Computed values

Within PBEsol, TaNbAl6 (C2/m, monoclinic) is found to have a density of states within about 0.4 eV of the Fermi level of 0.167 states/eV per atom.
Within PBEsol, ScNbB2 (Pmn21, orthorhombic) is found to have a density of states within about 0.4 eV of the Fermi level of 0.550 states/eV per atom.
Within r2SCAN, RhNiAs (P4/nmm, tetragonal) is found to have a density of states within about 0.4 eV of the Fermi level of 0.221 states/eV per atom.
Antimony on the germanium site (SbGe) in Pd4Al3Ge (R3, rhombohedral) (1/4 substitution) was studied in r2SCAN (remark: doubtful), where its density of states within about 0.4 eV of the Fermi level equals 0.255 states/eV per atom.
Within r2SCAN, scandium on the calcium site (ScCa) in Li4CaCdGe2 (R-3m, rhombohedral) (1/4 substitution) is found to have a density of states within about 0.4 eV of the Fermi level of 0.240 states/eV per atom.
Within r2SCAN, CoIr (P4/nmm) is found to have a density of states within about 0.4 eV of the Fermi level of 0.990 states/eV per atom, a spin polarisation near the Fermi level of -43.41 % and a largest spin moment on one atom of 2.108 μB.
Within PBEsol, a neutral oxygen vacancy (VO) in Zr4Al2CO (P-3m1, trigonal) (supercell size: 32 atoms) is found to have a density of states within about 0.4 eV of the Fermi level of 0.530 states/eV per atom.
Within RPBE, W7Mo (P-4m2, tetragonal) is found to have a density of states within about 0.4 eV of the Fermi level of 0.451 states/eV per atom.